Calculated properties

formula; system; functional; remark; surface stress along the cell's 4.88 Å edge (positive if tensile) [N/m]; surface stress perpendicular to the cell's 4.88 Å edge (positive if tensile) [N/m]; magnitude of the shear surface stress along the cell's 4.88 Å edge [N/m]
freestanding TiO2 thin film with (110) surfaces and 2 cation layers derived from the orthorhombic α-PbO2-type structure (Pbcn); indexed on a 4.5 × 5.5 × 4.9 Å cell, bare; r2SCAN+rVV10; not checked against measurements; -5.02; -1.67; 0.00